First-principles data

S on N's site next to Ti on Al's site in wurtzite AlN (P63mc) (charge 0, spin 1, about C3v symmetry, nucleus: Al with 4 N at 1.84 to 1.91 Å, 3.19 Å from the atom with the most spin, mean of 6 alike) was studied in PBEsol on HSE06 geometries (remark: the isotropic part lacks core polarization), where its isotropic ²⁷Al hyperfine coupling a equals 3.28 MHz and its axial ²⁷Al hyperfine coupling b (A∥ = a + 2b) equals 0.46 MHz. The V_O–Ca_Al complex in α-Al2O3 (R-3c) (charge +2, spin 1/2, about C1 symmetry, nucleus: Al with 6 O at 1.84 to 2.02 Å, 2.02 Å from the atom with the most spin) was studied in DD-PBE0 on HSE06 geometries (remark: the isotropic part lacks core polarization), where its isotropic ²⁷Al hyperfine coupling a equals -11.8 MHz and its axial ²⁷Al hyperfine coupling b (A∥ = a + 2b) equals 1.04 MHz.